PBEsol on HSE06 geometries predicts that Te on Si's site next to Zn on Si's site in diamond cubic Si in Fd-3m (charge +1, spin 1/2, about Cs symmetry, nucleus: Si with 4 Si at 2.36 to 2.37 Å, 3.8 Å from the atom with the most spin, mean of 2 alike) (remark: probably depends on the cell's size) has an atomic spin population (Voronoi partitioning) of 0.022 electrons.

DFT-HSE06 gives Al on Hf's site next to Lu on Hf's site in monoclinic HfO2 in P21/c (charge -1, spin 1/2, about C1 symmetry, nucleus: Lu with 7 O at 2.13 to 2.57 Å, part of the defect, 2.57 Å from the atom with the most spin) (remark: this charge is never the stable one) an atomic spin population (Voronoi partitioning) of 0.009 electrons, a spin-up minus spin-down s occupation in the atom's PAW sphere of 0.001 electrons, an atomic p spin population ρp (PAW sphere) of 0.003 electrons, an atomic d spin population ρd (PAW sphere) of 0.003 electrons and a Nf↑ − Nf↓ in the atom's PAW sphere of 0.002 electrons.

r2SCAN-D4/SMD//B3LYP-D4 gives the reaction of ZrF₃-NHZr(OH)₃ (a model cluster for the oxidized zirconium nitride surface) with H₂O₂ in water that breaks the Zr–N bond without O–O cleavage (3 additional explicit water molecules, 1 M etchant, pathway in which the metal first binds the incoming group) (remark: this method missed its lab check; the change with temperature is unreliable; the metal has fewer neighbors than in many solids, so may react far more easily than its film; the metal may hold too few waters; ωB97M-V's barriers on metals are below measured ones; forms with a further bridge, which can be much lower, were left out) a log10 of the per-bond transition state theory rate in s⁻¹ at 80 °C in 1 M etchant of 4.2.

DFT-r2SCAN gives an O atom (bonded to 1 In, 1 Ga and 1 Zn; 2.81 Å from the defect) at an O vacancy holding one H (charge +1; as H on metal; the missing O was bonded to 1 In and 3 Zn; nearest metals Zn at 1.8 Å, Zn at 1.8 Å, Zn at 2.0 Å, In at 2.4 Å and Ga at 3.6 Å) in amorphous phase of In-Ga-Zn-O with 1:1:4 cation stoichiometry (remark: such values missed their lab check; a learned potential made the glass) a ¹⁷O quadrupole coupling constant (C_Q) of 4.93 MHz and an EFG tensor asymmetry of 0.43.

RPBE//rev-vdW-DF2 predicts that SiH₃SiH₂SiH₂ on the Si/Ti-terminated (0001) surface of Ti₅Si₃ (remark: the same calculation in rev-vdW-DF2 missed its lab check; the program warned about an electronic state; an adsorbate has partly split; some starts fell apart, so it may be short-lived) has a formation energy relative to SiH₄(g) and H₂(g) of -1.61 eV.

DFT-r2SCAN predicts that interstitial H in the near-interface region of a pseudomorphic In₀.₅Ga₀.₅As/InP(001) heterostructure (1.1 Å from interface 1 on the InP side, binds 1 P when charged +1 and 2 In when charged -1) (remark: one site in one model; shallow levels aren't counted; its depth differs with its charge) has a stable charge state across the In₀.₅Ga₀.₅As band gap of 1 e.

harmonic transition-state theory on optB88-vdW//rev-vdW-DF2 predicts that (CH₃)₂NNH₂(ads) → CH₃N(CH₂)NH₂(ads) + H(ads) on Mo(110) at a C₆H₆ precoverage of 1.7 nm⁻² (cell cross-section 1.75 nm^2) (remark: the same calculation in rev-vdW-DF2 missed its lab check on clean surfaces' barriers; may be too fast, as any rise to the separated fragments isn't counted) has a 200 °C forward rate constant, log10(k/s⁻¹) of 9.1, a 300 °C forward rate constant, log10(k/s⁻¹) of 9.7 and a 400 °C forward rate constant, log10(k/s⁻¹) of 10.2.

LAK on r2SCAN geometries predicts that BP (F-43m) with Ge on 1.56% of the B sites (6.7×10²⁰ cm⁻³) (periodic array of neutral dopants, at the undoped r2SCAN lattice, no spin-orbit coupling) (remark: not checked against measurements) has a v_doped/v_undoped (band velocity at the Fermi surface, supercell folding corrected) of 1, a Fermi-surface spectral weight of the unfolded band of 87 %, a Ge-derived fraction of the band at the Fermi level EF of 4.2 % and a projection of the pristine host band onto the atom the dopant replaces, at the Fermi surface of 0.6 %.

HISS predicts that interstitial O near the interface of amorphous HfO2 on amorphous InGaZnO4 (5.9 Å into the amorphous InGaZnO4 from interface 2, bonded to 1 In + 1 O + 1 Zn at charge 0, bonded to 1 Ga + 1 In + 1 Zn at charge -2) (remark: one site in one model; a metastable level in HSE06; the glass itself may hold the carrier; its depth differs with its charge; the same calculation in HSE06 missed its lab check) has an ε(0/-1) − E_VBM, a-InGaZnO₄ of 3.13 eV.

r2SCAN on HSE06 geometries predicts that a lithium substitutional on zinc adjacent to a magnesium substitutional on zinc in zinc(II) oxide (ZnO) (charge 0, spin 1/2, about Cs symmetry, nucleus: O with 1 Li at 1.89 Å, 1 Mg at 1.93 Å and 2 Zn at 1.94 Å, 3.36 Å from the atom with the most spin) (remark: in a test radical the isotropic part was over 25% off the all-electron value) has an isotropic ¹⁷O HFCC of -1.78 MHz and an A_dip(¹⁷O) (A∥ = A_iso + 2A_dip) of -2.79 MHz.

DFT-r2SCAN predicts that a Zn atom (bonded to 4 O; 2.59 Å from the defect) at interstitial H (charge -1; as a hydroxyl; nearest metals Zn at 2.4 Å, Zn at 2.4 Å, Zn at 2.6 Å, Zn at 2.8 Å and In at 2.9 Å) in amorphous In-Zn oxide (In:Zn = 1:5) (remark: not checked against measurements; a learned potential made the glass; it may ionize in a larger cell; metals trap two of the electrons, and in HSE06 such forms are almost never as stable as charge +1; without the cell's charged background, about 0.2 eV higher per unit of positive charge; with the core hole its sign may differ) has an initial-state Zn 1s core-level binding energy shift relative to the Zn average in the defect-free film of 0.44 eV and an initial-state contribution to the Zn 1s binding energy shift, referenced to the same atom with no defect present of 0.43 eV.

r2SCAN on r2SCAN+rVV10 geometries gives an N atom (bonded to 2 C and Hf; N-C 1.45 to 1.46 Å, N-Hf 2.06 Å) of intact adsorbed Hf(NEtMe)4 on pristine copper (111) substrate (coverage 0.67 × 10¹⁴ cm⁻²) (remark: the hole is probably overscreened in this small cell; a charge-transfer final state, so the main line may lie higher) a Bader atomic charge q(N) in the core-hole final state, hole charge counted of -1.19 e and an extra electrons in the adsorbate's Bader volumes with the core hole relative to the ground state (overestimate of charge transfer) of 0.52.